When an I atom (no bond to the surface; accepting 3 H bonds from O) of reacted SiH2I2 (split into SiH2 (on O and Zr), I (on Zr) and I (with no bond to the surface)) on OH-terminated m-ZrO2(-111) (4.5 bridging OH nm⁻²) (surface coverage 0.75 nm⁻²) is calculated with r2SCAN+rVV10 (remark: other products may be lower), the shortest H···acceptor distance among hydrogen bonds accepted from O is 2.36 Å and the Δz above the uppermost heavy atom of the adsorbate-free surface is 2.5 Å.